Computed values

Q: What does r2SCAN meta-GGA give for a neutral vacant silicon site in Rh2DySi2 (No. 139) (Si-rich growth conditions)?
A: The formation energy is 3.3 eV.

Q: What does r2SCAN meta-GGA give for a neutral Sc vacancy in GdScO3 (Pnma) (Sc-rich)?
A: The formation energy is 14.1 eV.